Simulation summary

A substitutional Pd atom (PdC) in diamond (C) (q = -1, 2S = 3, no scattering by free electrons or holes) was studied in PBEsol (partly with r²SCAN force constants) + T-matrix and Boltzmann transport (remark: the same calculation in r2SCAN missed its lab check on dopants that give free carriers; leaves out scattering by the defect's spin or reorientation; rough, as it's largely extrapolated to long waves; from a small supercell, whose images affect the defect strongly), where its phononic thermal conductivity at 300 K with 1 × 10²¹ defects per cubic centimetre equals 120 W/m-K.
A substitutional manganese impurity at the carbon site in 3C-carborundum (Q = +2 e, N_unpaired = 3, Mn shifted off the lattice site (quasi-interstitial with adjacent vacancy), free-carrier scattering omitted) was studied in r²SCAN + T-matrix and Boltzmann transport (remark: this method missed its lab check on dopants that give free carriers; the defect's scattering is probably a little low; leaves out scattering by the defect's spin or reorientation; may not be converged in the phonon mesh), where its lattice thermal conductivity at 300 K for a defect concentration of 1 × 10¹⁷ cm⁻³ equals 502 W/m-K, its κph (T = 300 K, n_def = 1 × 10¹⁸ cm⁻³) equals 478 W/m-K, its κ_lat(300 K) at a defect concentration of 1×10¹⁹ cm⁻³ equals 360 W/m-K and its lattice thermal conductivity (LTC) with 1 × 10^20 defects/cm^3 at T = 300 K equals 177 W/m-K.
The O vacancy in alpha-Ga₂O₃ (uncharged defects, mean over crystal directions) was studied in r²SCAN + T-matrix and Boltzmann transport (remark: this method missed its lab check; may not be converged in the phonon mesh; the change in the bonds probably reaches beyond the atoms calculated; a lower structure may have been missed; this charge state may not be the stable one), where its lattice thermal conductivity at 300 K for a defect concentration of 1 × 10¹⁷ cm⁻³ equals 16.3 W/m-K, its κph (T = 300 K, n_def = 1 × 10¹⁸ cm⁻³) equals 16.3 W/m-K, its κ_lat(300 K) at a defect concentration of 1×10¹⁹ cm⁻³ equals 15.9 W/m-K, its lattice thermal conductivity (LTC) with 1 × 10^20 defects/cm^3 at T = 300 K equals 13.9 W/m-K and its phononic thermal conductivity at 300 K with 1 × 10²¹ defects per cubic centimetre equals 8.34 W/m-K.
Ge on Al's site in α-Al2O3 (space group R-3c) (charge -3, Ge relaxed off the site, no free-carrier scattering, 1e20 defects/cm³, averaged over directions) was studied in r²SCAN + T-matrix and Boltzmann transport (remark: this method missed its lab check on dopants that give free carriers; the defect's scattering is probably a little low; may not be converged in the phonon mesh), where its phonon thermal conductivity at 300 K with mean free paths limited to 20 nm by boundary scattering equals 9.05 W/m-K, its phonon thermal conductivity at 300 K with mean free paths limited to 100 nm by boundary scattering equals 13.0 W/m-K and its phonon thermal conductivity at 300 K with mean free paths limited to 1000 nm by boundary scattering equals 18.2 W/m-K.